Calculated properties

| Formula | Space group | Method | Real relative permittivity (n² − k²) at 633 nm | Imaginary part of the dielectric function at 633 nm |
|---|---|---|---|---|
| monoclinic Sr₂Cu₂Ga₃ | C2/m, no. 12 | DFT (r2SCAN) | -5.8 | 13 |
| tetragonal Ti₂V₂Ni | I4/mmm, no. 139 | DFT (r2SCAN) | -4.5 | 24 |
| monoclinic CeCoAl | C2/m, no. 12 | DFT (r2SCAN) | 8.3 | 20 |
| tetragonal MgRhSn | P4/nmm, no. 129 | DFT (r2SCAN) | -0.32 | 18 |
| orthorhombic YCu₂Al₅ | Immm, no. 71 | DFT (r2SCAN) | 4.7 | 33 |
| tetragonal HfPd₅Si | P4/mmm, no. 123 | DFT (r2SCAN) | 17 | 31 |
| Mg2ZrCu | P4mm | DFT (r2SCAN) | 1.2 | 19 |
| hexagonal TiMnSi | P6̄2m, no. 189 | DFT (r2SCAN) | -1.4 | 22 |